{"formula": "orthorhombic Zr3RhO", "sg": "Cmcm", "xc": "PBEsol", "ρ [g/cc]": 7.99, "density of states at the Fermi energy [per eV per atom]": 0.49}
{"formula": "cubic CsBiTh2O6", "sg": "Fm-3m", "xc": "r2SCANh", "calculated smallest direct band-gap energy Eg,dir [eV]": 0.35, "ρ [g/cc]": 7.92, "energy relative to competing phases [meV/atom]": 639}
{"formula": "hexagonal CsKPt", "sg": "P63/mmc", "xc": "r2SCAN+rVV10", "ρ [g/cc]": 6.30, "energy of cohesion [eV per atom]": 2.64}
{"formula": "orthorhombic Co2H", "sg": "Pnnm", "xc": "PBE", "formation energy per atom [eV per atom]": 0.02}